When an Al atom (bonded to 4 O at 1.75 to 1.84 Å; 3.0 Å from the defect's centre; 5.4 Å into the amorphous Al2O3 from the interface) at an O vacancy (charge +2; 5.2 Å into the amorphous Al2O3 from the interface) in a stack of a-Al₂O₃ on a-SiO₂ is calculated with PBEsol ΔSCF on HSE06 geometries (remark: atoms' shifts narrowly missed their lab check; one small model of the interface; includes a wider rearrangement of the stack; the frozen core made Al's shifts 12% off in test molecules), the defect-induced shift in the Al 2p binding energy of the same atom is 0.33 eV, the initial-state component of the Al 2p CLS vs. the same atom in the defect-free cell is 0.38 eV and the final-state contribution to the Al 2p core-level shift relative to the same atom without the defect is -0.05 eV. When Zr on Al's site next to a vacancy of N in wurtzite AlN in P63mc (charge -2, atom: Al with 3 N at 1.97 to 1.98 Å, 1.8 Å from the defect) is calculated with r2SCAN ΔSCF (remark: such values missed their lab check, which had only other elements), the Al 2p XPS chemical shift relative to the defect-free host is -2.06 eV, the initial-state contribution to the Al 2p core-level shift relative to the perfect crystal is -1.47 eV and the final-state contribution to the Al 2p core-level shift relative to the perfect crystal is -0.59 eV. When an Al atom (bonded to 5 O at 1.79 to 1.90 Å; 2.3 Å from the defect's centre; 0.8 Å into the amorphous Al2O3 from the interface) at an O vacancy (charge -1; spin moment 1 μB; at the interface) in a stack of orthorhombic Hf₀.₅Zr₀.₅O₂(100)/amorphous Al₂O₃ stack is calculated with r2SCAN ΔSCF on HSE06 geometries (remark: atoms' shifts narrowly missed their lab check; one small model of the interface; the alloy is an ordered stand-in; the mean of any spin-split line; the frozen core made Al's shifts 12% off in test molecules), the defect-induced shift in the Al 2p binding energy of the same atom is -0.29 eV. We ran HSE06 ΔSCF on an Al atom (bonded to 4 O at 1.71 to 1.80 Å; 1.8 Å from the defect's centre; 1.8 Å into the amorphous Al2O3 from the interface) at an O vacancy (charge 0; at the interface) in a stack of Al₂O₃ on the cation-terminated In₀.₅Ga₀.₅As(001) surface (remark: atoms' shifts narrowly missed their lab check; one small model of the interface; the alloy is an ordered stand-in; includes a wider rearrangement of the stack; its carriers may lie in a trap of the stack's own; atoms move off their sites; the frozen core made Al's shifts 12% off in test molecules) and found that its Al 2p binding energy shift relative to the average inside the defect-free amorphous Al₂O₃ is -0.16 eV. We ran r2SCAN ΔSCF on a vacancy–Hf defect pair (V_{O}–Hf_{Al}) in alpha-Al₂O₃ (charge -3, atom: Al with 3 O at 1.93 to 2.35 Å and 1 Hf at 2.51 Å, 1.3 Å from the defect) (remark: such values missed their lab check, which had only other elements) and found that its Al 2p XPS chemical shift relative to the defect-free host is -3.91 eV, its initial-state contribution to the Al 2p core-level shift relative to the perfect crystal is -3.06 eV and its final-state contribution to the Al 2p core-level shift relative to the perfect crystal is -0.85 eV. We ran HSE06 ΔSCF on an Al atom (bonded to 5 O at 1.78 to 2.02 Å; 4.0 Å from the defect's centre; 0.1 Å into the amorphous InGa3Zn2O8 from the interface) at an O vacancy with added S (charge +6; 0.3 Å into the amorphous InGa3Zn2O8 from the interface) in a stack of a-Al₂O₃ on a-InGa₃Zn₂O₈ (remark: atoms' shifts narrowly missed their lab check; one small model of the interface; includes a wider rearrangement of the stack; an unsure alignment; atoms move off their sites; the passivant doesn't stay bonded at the defect; the frozen core made Al's shifts 12% off in test molecules) and found that its defect-induced shift in the Al 2p binding energy of the same atom is 1.10 eV. We ran PBEsol ΔSCF on r2SCAN geometries on Al on C's site in 4H-SiC in P63mc (4H polytype, charge -1, on the C site with 4 Si at 1.89 Å, atom: Al with 4 Si at 2.17 to 2.18 Å, part of the defect) (remark: such values missed their lab check, which had only other elements; metastable, as the same atoms form a lower defect) and found that its Al 2p BE shift referenced to the aluminum-on-silicon defect with charge -1 is -2.76 eV. When an Al atom (bonded to 5 O at 1.80 to 1.90 Å; 3.4 Å from the defect's centre; 4.0 Å into the amorphous Al2O3 from the interface) at an O vacancy (charge 0; 1.9 Å into the amorphous Al2O3 from the interface) in a stack of amorphous Al2O3 on β-Ga2O3(-201) is calculated with r2SCAN ΔSCF on HSE06 geometries (remark: atoms' shifts narrowly missed their lab check; one small model of the interface; the glass has partly ordered; the frozen core made Al's shifts 12% off in test molecules), the Al 2p binding energy shift relative to the average inside the defect-free amorphous Al₂O₃ is -0.37 eV. We ran r2SCAN ΔSCF on HSE06 geometries on an Al atom (bonded to 4 O at 1.74 to 1.84 Å; 2.8 Å from the defect's centre; 2.8 Å into the amorphous Al2O3 from the interface) at an O vacancy (charge +2; 4.3 Å into the amorphous Al2O3 from the interface) in a stack of Al₂O₃ layer on the (001) surface of silicon (remark: atoms' shifts narrowly missed their lab check; one small model of the interface; includes a wider rearrangement of the stack; an unsure alignment; the frozen core made Al's shifts 12% off in test molecules) and found that its defect-induced shift in the Al 2p binding energy of the same atom is 1.13 eV. When an Al atom (bonded to 1 H at 1.61 Å and 4 O at 1.83 to 1.99 Å; bonded to the added H; 4.7 Å into the amorphous Al2O3 from the interface at the Ga face (0001) of GaN) at interstitial H (charge -1; 4.2 Å into the amorphous Al2O3 from the interface at the Ga face (0001) of GaN) in a stack of Al₂O₃ on (0001) GaN is calculated with r2SCAN ΔSCF on HSE06 geometries (remark: atoms' shifts narrowly missed their lab check; one small model of the interface; the glass has partly ordered; the frozen core made Al's shifts 12% off in test molecules), the Al 2p binding energy shift relative to the average inside the defect-free amorphous Al₂O₃ is -1.04 eV. When an Al atom (bonded to 1 N at 2.07 Å and 5 Ti at 2.65 to 3.00 Å; bonded to the added N; in the electrode's outer plane) at interstitial N (0.3 Å outside the electrode's outer plane) in a stack of Ti₃AlC(001)/a-HfO₂/Ti₃AlC(001) MIM structure is calculated with LAK ΔSCF on r2SCAN geometries (remark: atoms' shifts narrowly missed their lab check; one small model of the interface; the stack's own moments are left out; the frozen core made Al's shifts 12% off in test molecules), the ΔBE of Al 2p (reference: mean line inside the electrode, defect absent) is 0.03 eV. When a vacancy–Sr defect pair (V_{O}–Sr_{La}) in rhombohedral perovskite AlLaO₃ (charge +1, atom: Al with 5 O at 1.77 to 1.87 Å, 2.1 Å from the defect) is calculated with HSE06 ΔSCF on r2SCAN geometries (remark: such values missed their lab check, which had only other elements), the Al 2p XPS chemical shift relative to the defect-free host is 0.22 eV. When an Al atom (bonded to 4 O at 1.75 to 1.82 Å; 3.1 Å into the amorphous Al2O3 from the electrode's outer plane) in a stack of amorphous Al₂O₃ film between (110)-oriented molybdenum electrodes is calculated with PBEsol ΔSCF on r2SCAN geometries (remark: atoms' shifts narrowly missed their lab check; one small model of the interface; the stack has a lower, rebuilt form; the shift's zero is unsure by a few tenths of an eV; the frozen core made Al's shifts 12% off in test molecules), the Al 2p binding energy shift relative to the average in amorphous Al₂O₃ at 3 to 5.5 Å from the metal is 0.07 eV, the initial-state shift of the aluminum 2p binding energy from its average in the amorphous Al₂O₃ at distances of 3 to 5.5 Å from the metal is 0.17 eV and the final-state contribution to the Al 2p core-level shift relative to the mean line in amorphous Al₂O₃ 3 to 5.5 Å from the metal is -0.10 eV. When a vacancy–C defect pair (V_{As}–C_{As}) in zincblende AlAs in F-43m (charge +2, atom: Al with 1 C at 1.95 Å and 2 As at 2.46 Å, 1.9 Å from the defect) is calculated with r2SCAN ΔSCF (remark: such values missed their lab check, which had only other elements; one k-point can split like atoms by about 0.3 eV), the Al 2p XPS chemical shift relative to the defect-free host is 1.06 eV, the initial-state contribution to the Al 2p core-level shift relative to the perfect crystal is 0.92 eV and the final-state contribution to the Al 2p core-level shift relative to the perfect crystal is 0.14 eV. We ran HSE06 ΔSCF on an Al atom (bonded to 3 N at 1.85 to 1.86 Å; 2.0 Å from the defect's centre; 3.5 Å into the Al0.25Ga0.75N from the interface at the N face (000-1) of GaN) at an N vacancy (charge +1; 4.1 Å into the Al0.25Ga0.75N from the interface at the N face (000-1) of GaN) in a stack of pseudomorphic Al0.25Ga0.75N on GaN(0001) (remark: atoms' shifts narrowly missed their lab check; one small model of the interface; the alloy is an ordered stand-in; the frozen core made Al's shifts 12% off in test molecules) and found that its Al 2p XPS chemical shift relative to the average binding energy inside defect-free Al₀.₂₅Ga₀.₇₅N is 0.80 eV. When an Al atom (bonded to 1 H at 1.52 Å and 3 O at 1.74 to 1.80 Å; bonded to the added H; 2.4 Å into the amorphous Al2O3 from the interface at the Si face (0001) of 4H-SiC) at interstitial H (charge -1; 2.9 Å into the amorphous Al2O3 from the interface at the Si face (0001) of 4H-SiC) in a stack of 4H-SiC(0001)/Al₂O₃ interface structure is calculated with HSE06 ΔSCF (remark: atoms' shifts narrowly missed their lab check; one small model of the interface; includes a wider rearrangement of the stack; the frozen core made Al's shifts 12% off in test molecules), the Al 2p binding energy shift relative to the average inside the defect-free amorphous Al₂O₃ is -1.14 eV.